Simulation summary

Task: estimate the r2SCAN molecular dynamics result for one impact of a neutral 25 eV Ar atom on pristine (-111) facet of m-ZrO2 (normally incident, aim offset 0.1 Å from the highest Zr atom, line passing O (at the top) at 1.71 Å and Zr (0.9 Å below the top) at 0.10 Å, slab 0 K, depth origin at the host's highest atom, increasing downward, negative above) (remark: one trajectory, not a mean).
Answer: potential energy change at 1.2 fs -0.02 eV, potential energy change at 7.1 fs -0.04 eV, potential energy change at 13 fs 0.05 eV, potential energy change at 18.9 fs 1.00 eV, potential energy change at 24.9 fs 7.52 eV and potential energy change at 30.2 fs 18.16 eV

Q: What does RPBE on rescaled rev-vdW-DF2 geometries give for subsurface interstitial F under the Cu(111) surface (the most weakly bound atom of an adsorbed layer of 5.9 F atoms/nm² (3 per cell), with the others left on the surface, most stable site 2.15 to 4.3 Å deep) (remark: the same calculation in rev-vdW-DF2 missed its lab check on pure metals; a host atom moved far off its site; metastable, as a structure with a displaced host atom lies lower)?
A: The E_rel with respect to F_ads is 2.69 eV.

Q: What does PBEsol ΔSCF on r2SCAN+rVV10 geometries give for a surface Hf atom (bonded to 7 O and H; 2.0 Å below the adsorbate-free surface's top heavy atom) beside intact adsorbed SiH3(NEt2) on hydroxylated monoclinic HfO2(-111), with 2.3 terminal OH and 2.3 bridging OH per nm² (coverage 0.76 per nm²) (remark: its lab check passed, but had no case like this; less sure for a transition metal in a compound)?
A: The Hf 4f7/2 BE shift from the substrate signal is 0.06 eV.

Task: estimate the HSE06-D3(BJ)//r2SCAN+rVV10 with a ωB97M-V cluster correction result for the reaction O-AlMeCl* + H2O → O-AlMe(OH)* + HCl (co-reactant's ligand exchange; following O-H* + AlMe2Cl → O-AlMeCl* + CH4; the grafted Al is bonded to one O and one OH of the surface) on α-cristobalite SiO2(101) slab with 4.9 single Si–OH groups per square nanometer of surface (in-plane supercell area of 1.63 nm²) (remark: r2SCAN+rVV10 missed its lab check on barriers; a higher saddle may lie on the way).
Answer: reaction barrier with respect to the adsorbed initial state 1.36 eV, transition-state energy relative to the separated reactants 0.26 eV and reverse activation barrier, highest minimum-to-saddle-point rise 0.39 eV